DFT results

Task: estimate the optB88-vdW result for Si₄TaTi₂V [Pmm2] (external pressure of 4 GPa).
Answer: theoretical VBM–CBM gap 0.0 eV

Task: estimate the SCAN result for I₆PbSn [R3] (under uniaxial strain of -0.8% in the [112̄0] direction).
Answer: theoretical VBM–CBM gap 0.9 eV

Q: What does vdW-DF2 give for Hf₂Mo₃N₆W [P3m1] (under uniaxial strain of +0.8% in the [0001] direction)?
A: The theoretical VBM–CBM gap is 0.0 eV.

Q: What does PBEsol give for Al₄NiPtRu₂ [P4/mmm]?
A: The theoretical VBM–CBM gap is 0.0 eV.

Task: estimate the PBEsol result for SnSiO4 [R-3m].
Answer: theoretical VBM–CBM gap 2.4 eV

Task: estimate the r2SCAN result for a freestanding sheet of Ba₅O₆Sn (lattice fixed to that of Pb₅SnO₆).
Answer: theoretical VBM–CBM gap 0.3 eV

Task: estimate the HSE03 result for hexagonal lanthanum sesquioxide.
Answer: theoretical VBM–CBM gap 5.1 eV
As measured, La2O3 (P-3m1) has a band gap of 5.5 eV.

Task: estimate the r2SCAN result for AlB2-type scandium diboride [P6/mmm] (under uniaxial strain of -0.5% in the [11̄00] direction).
Answer: theoretical VBM–CBM gap 0.0 eV
When unstrained ScB2 (P6/mmm) is measured, the band gap is 0 eV (a metal, no gap).